| crystal | space group | case | functional | remark | result | observed |
|---|---|---|---|---|---|---|
| Rh6SnPb | No. 65 | - | HSE06 | - | DOS near EF (about ±0.4 eV) 0.762 states/eV per atom; Hill-averaged shear modulus GH 70.58 GPa; isotropic Young's modulus in the Voigt–Reuss–Hill (VRH) scheme 191.2 GPa; ω_max(Γ) of the simulation cell 224.0 cm⁻¹; mixing energy relative to Rh3Sn and Rh3Pb in the I4/mmm structure 1.176 meV atom⁻¹; Poisson's ratio from the Hill-averaged bulk and shear moduli 0.355 | - |
| MgHg4SeTe4 | No. 44 | neutral missing Hg atom (site 4 of 4), 30-atom simulation cell | HSE06 | - | theoretical largest Eg near the Fermi energy 0.616 eV; theoretical energy separation between the highest filled and lowest empty states 0.000 eV | - |
| Sc5Pd4Ge6 | No. 12 | neutral Ne in an interstitial position, 30-atom simulation cell | BEEF-vdW | - | DOS near EF (about ±0.4 eV) 0.351 states/eV per atom | - |
| HfTaSe2Te2 | No. 12 | atomically thin sheet, thickness 1 layer | r2SCAN+D3(BJ)-ATM | doubtful | vacuum work function 4.8 eV | - |
| LiCaGaN2 | No. 14 | P-for-N substitution (site 2 of 2), site fraction 1/16 | SOGGA | doubtful: it includes the strain energy of another functional's geometry | substitutional energy 1.6 eV | - |
| YCoGe2 | No. 63 | - | r²SCAN | - | DOS near EF (about ±0.2 eV) 0.442 states/eV per atom | - |
| Ca3La3Pd4 | No. 5 | Li-for-Pd substitution (site 1 of 3), site fraction 1/12 | r²SCAN | - | unit cell dimension a 11.28 Å; b-axis lattice constant 11.62 Å; c-axis length 4.155 Å; ⟨d⟩ from the doped site to its 9 NNs 3.222 Å; volumetric strain based on volume per atom 1.597 % | - |
| ScPd2Sn | - | film, in (10-10) orientation,, thickness ≈ 12 Å, indices referred to the ordered cell, Ag substituted for the outermost Pd | HSE06 | - | theoretical energy band gap 0.0 eV | - |
| Y6Ge2SbSe3 | P-1 | - | r²SCAN | - | DOS near EF (about ±0.4 eV) 0.201 states/eV per atom | - |
| Ag4Sn | No. 87 | - | PET-MAD-S 1.6 (machine-learned potential) | - | elastic tensor component C44 21.43 GPa; Poisson's ratio from the Hill-averaged bulk and shear moduli 0.407; polycrystalline longitudinal sound velocity 3.138 km s⁻¹; transverse sound velocity vt of the polycrystalline aggregate 1.243 km s⁻¹; ΘD (elastic) 158.0 K | - |
| Sc2GeSe4 | R3m | - | r2SCAN+D3(BJ) | - | unit cell dimension a 3.803 Å; c-axis length 40.68 Å | - |
| Al3Ga5C6 | Pm | - | r²SCAN | doubtful: two programs disagree under PBEsol | average volume per atom 12 Å³/atom | - |
| PrAsO4 | I41/a | - | PBEsol+U | - | maximum site-projected spin moment 1.911 μ_B | - |
| W2Si | Fddd | (010) surface, 4.2 Å film | r2SCAN+SOC | - | DOS near EF (about ±0.2 eV) 0.588 states/eV per atom | - |
| In6AlAs6Sb | R3m | - | SevenNet-l3i5 (machine-learned potential) | - | elastic tensor component C44 18.55 GPa; Poisson's ratio from the Hill-averaged bulk and shear moduli 0.314; Vickers hardness (empirical model) 3.113 GPa | - |
| Ba2Zn3In2 | No. 12 | neutral interstitial Zn, 28-atom simulation cell | PBEsol | - | maximum change in position of a host atom 0.666 Å | - |
| LaRh2Zn5 | Immm | (010) surface, 3.7 Å film | PET-MAD-S 1.6 (machine-learned potential) | - | γ_surf 1.2 J m⁻² | - |
| Rb2SrZn2Se4 | No. 12 | - | evGW0@r2SCAN | - | theoretical energy band gap 3.3 eV | - |
| Y2Pd2In | No. 127 | Cd-for-Pd substitution, site fraction 1/12 | r²SCAN | - | substitutional energy 1.3 eV | - |
| RbCl2F | No. 8 | - | r²SCAN | - | average volume per atom 31 Å³/atom | - |
| Sn2GeSi3N8 | No. 12 | Sb-for-Si substitution (6-fold site), site fraction 1/6 | HSE06 | - | theoretical largest Eg near the Fermi energy 1.800 eV; theoretical energy separation between the highest filled and lowest empty states 0.000 eV | - |
| GdCuAl4Ge2 | No. 12 | - | HSE06 | - | magnetization M 0.9 μB per atom | - |
| NiGe | - | film, in (10-10) orientation,, approx. thickness 10 Å, Co instead of the outermost Ni | r²SCAN | - | vacuum work function 4.7 eV | - |
| InGaSe3 | No. 9 | (010) facet, thickness t = 6.0 Å | HSE06 | - | theoretical smallest direct gap 2.463 eV | - |
| GaAl3P3As | - | film, in (11-20) orientation,, thickness ≈ 10 Å, indices referred to the ordered cell, Sb substituted for the outermost As | LDA | - | EA 4.1 eV | - |
| In2AlSb3 | No. 36 | (100) facet, thickness t = 8.9 Å | r²SCAN | - | DOS near EF (about ±0.2 eV) 0.341 states/eV per atom | - |
| Ba2VN3 | No. 64 | P-for-N substitution (site 2 of 3), site fraction 1/12 | r²SCAN | - | unit cell dimension a 5.931 Å; b-axis lattice constant 11.85 Å; c-axis length 13.31 Å; mean distance between the dopant and the closest atom 2.265 Å; volumetric strain based on volume per atom 5.638 % | - |
| YNbO4 | No. 13 | (010) facet, thickness t = 5.4 Å | HSE06 | - | theoretical energy band gap 5.6 eV | bulk YNbO4 (C2/c): band gap = 4.1 eV |
| Ag2ZnSnS2Te2 | No. 42 | neutral Sn-on-Te antisite defect, 32-atom simulation cell | LDA | - | theoretical energy separation between the highest filled and lowest empty states 0.000 eV | - |
| Ta9Re2Si16 | C2 | middle pair | PBEsol | - | DOS near EF (about ±0.4 eV) 0.381 states/eV per atom; energy change ΔE on forming the pair from isolated defects -0.948 eV | - |
| Ba2SrSi3O9 | No. 166 | - | SevenNet-l3i5+D3(BJ) (machine-learned potential) | - | elastic tensor component C44 65.61 GPa; ω_max(Γ) of the simulation cell 811.0 cm⁻¹; mixing energy relative to BaSiO3 and SrSiO3 in the R-3m structure 13.87 meV atom⁻¹; Poisson's ratio from the Hill-averaged bulk and shear moduli 0.240; polycrystalline longitudinal sound velocity 6.629 km s⁻¹; transverse sound velocity vt of the polycrystalline aggregate 3.878 km s⁻¹ | - |
| C11b Cr2Al | I4/mmm | Hf substituting for Al, 1 in 9 | HSEsol | - | DOS near EF (about ±0.4 eV) 0.455 states/eV per atom | - |